Computed values

## C11H10BF2IN2 (space group P-1)
r2SCAN+rVV10 results
NN C–H separation: 1.08 Å
NN C–N separation: 1.35 Å
minimum C–C interatomic distance: 1.37 Å
NN B–F separation: 1.39 Å
NN C–I separation: 2.07 Å

## BiKTe<sub>2</sub> (space group R-3m)
r2SCAN+rVV10 results
NN Bi–Te separation: 3.15 Å
NN K–Te separation: 3.50 Å

## Zn<sub>2</sub>IrTa (space group Pmmn)
DFT-r2SCAN results
minimum Zn–Zn interatomic distance: 2.54 Å
NN Ta–Ir separation: 2.57 Å

## Cr<sub>2</sub>KCs<sub>2</sub>Cl<sub>7</sub> (space group I4/mmm)
r2SCAN+U+rVV10 results
NN Cr–Cl separation: 2.45 Å
NN K–Cl separation: 3.43 Å
NN Cs–Cl separation: 3.47 Å

## YAlSe3 (space group Cm)
r2SCAN+rVV10 results
NN Al–Se separation: 2.34 Å
NN Y–Se separation: 2.81 Å

## Zn<sub>9</sub>Pt<sub>4</sub>Zr<sub>11</sub> (space group Cmmm)
DFT-r2SCAN results
NN Zr–Pt separation: 2.70 Å
minimum Zn–Zn interatomic distance: 2.78 Å
NN Pt–Zn separation: 2.83 Å
NN Zr–Zn separation: 2.85 Å

## Ba4Ir2CuZn (space group P-6m2)
r2SCAN+rVV10 results
NN Ir–Cu separation: 2.53 Å
NN Ir–Zn separation: 2.53 Å
NN Ba–Ir separation: 3.23 Å

## FeRbSeS (space group Immm)
r2SCAN+rVV10 results
NN Fe–S separation: 2.21 Å
NN Fe–Se separation: 2.37 Å
NN Rb–Se separation: 3.38 Å

## Eu3AsBr3 (space group Pm-3m)
r2SCAN+rVV10 results
NN Eu–As separation: 3.04 Å
NN Eu–Br separation: 3.04 Å

## Au<sub>5</sub>Sr<sub>4</sub>Ge<sub>2</sub> (space group P2/m)
DFT-r2SCAN results
minimum Ge–Ge interatomic distance: 2.43 Å
NN Au–Ge separation: 2.61 Å
minimum Au–Au interatomic distance: 2.83 Å
NN Sr–Au separation: 3.17 Å

## La3Ge3Br2 (space group C2/m)
r2SCAN+rVV10 results
minimum Ge–Ge interatomic distance: 2.54 Å
NN La–Br separation: 3.01 Å
NN La–Ge separation: 3.08 Å

## In<sub>4</sub>La<sub>9</sub> (space group I4/m)
DFT-r2SCAN results
NN La–In separation: 3.27 Å